Simulation summary

Calculations on hexagonal Hf<sub>2</sub>MnO<sub>3</sub> in P-62c, No. 190 with PBEsol yield a density of states within about 0.4 eV of the Fermi level of 0.300 states/eV per atom, a largest spin moment on one atom of 3.554 μB and an energy of mixing from HfO and MnO in the P-62m structure of -38.48 meV/atom. With HSE06, we obtain for CaSn4Se6 in Cmm2 a density of states within about 0.4 eV of the Fermi level of 0.312 states/eV per atom. With HSE06, we obtain for a Pb dopant on a Zr site in trigonal Sc<sub>2</sub>ZrN<sub>3</sub> in P-3m1, No. 164 (sublattice concentration 1/4) a density of states within about 0.4 eV of the Fermi level of 0.126 states/eV per atom. With r2SCAN, we obtain for a neutral Ge vacancy defect (6-fold site) in rhombohedral PdNi<sub>2</sub>Ge<sub>4</sub> in R-3m, No. 166 (28-site supercell) a density of states within about 0.4 eV of the Fermi level of 0.359 states/eV per atom. With PBEsol, we obtain for an Au dopant on a Ni site in L10 NiFe (sublattice concentration 1/16) a density of states within about 0.4 eV of the Fermi level of 0.792 states/eV per atom, a spin polarisation near the Fermi level of -29.94 %, a net spin moment of the cell of 50.88 μB and a largest spin moment on one atom of 2.629 μB. Calculations on an Ag dopant on a Cu site in tetragonal Rh<sub>3</sub>Cu in I4/mmm, No. 139 (25% Ag-doped) with PBEsol yield a density of states within about 0.4 eV of the Fermi level of 1.494 states/eV per atom. With r2SCAN, we obtain for As substituting for Si (site 1 of 3) in Ti4Si3Ge in P2/m (16.7% As) a density of states within about 0.4 eV of the Fermi level of 0.552 states/eV per atom. With r2SCAN, we obtain for Pb substituting for In (next to 2 Ir) in BaIrIn4 in Pmma (1 in 16) a density of states within about 0.4 eV of the Fermi level of 0.287 states/eV per atom. Calculations on monoclinic LiMgSc<sub>8</sub>Ag<sub>2</sub>Zn<sub>4</sub> in P2/m, No. 10 with PBEsol yield a density of states within about 0.4 eV of the Fermi level of 0.979 states/eV per atom and an energy of mixing from MgSc4AgZn2 and LiSc4AgZn2 in the R-3m structure of -0.233 meV/atom. With r²SCAN+D3(BJ)-ATM, we obtain for neutral antisite Ga on the Se sublattice in tetragonal BaCu<sub>2</sub>GaSe<sub>4</sub> in I-42m, No. 121 (32-site supercell) a density of states within about 0.4 eV of the Fermi level of 0.279 states/eV per atom. Calculations on a neutral Ni interstitial in Ni5Ge3 in P63/mcm (32-atom cell) with r2SCAN yield a density of states within about 0.4 eV of the Fermi level of 0.441 states/eV per atom. Calculations on a neutral Sc vacancy defect (next to 4 In and 8 Sc) in tetragonal Sc<sub>6</sub>InGa in P4/mmm, No. 123 (32-site supercell) with rMS-RPBEl (remark: doubtful: the average over energy may be far from the value at the Fermi level itself, and can even change the other way) yield a density of states within about 0.4 eV of the Fermi level of 1.315 states/eV per atom. With PBEsol, we obtain for Mg3Cu2Zn2P4 in P-3m1 a density of states within about 0.4 eV of the Fermi level of 0.077 states/eV per atom. Calculations on B2 PdAl with BLYP (remark: doubtful) yield a density of states within about 0.4 eV of the Fermi level of 0.324 states/eV per atom. Calculations on a neutral native Te interstitial in trigonal PtSeTe in P-3m1, No. 164 (24-site supercell) with r²SCAN+rVV10 yield a density of states within about 0.4 eV of the Fermi level of 0.325 states/eV per atom. With r2SCAN, we obtain for rhombohedral Hf<sub>3</sub>TaO in R-3m, No. 166 a density of states within about 0.4 eV of the Fermi level of 0.523 states/eV per atom.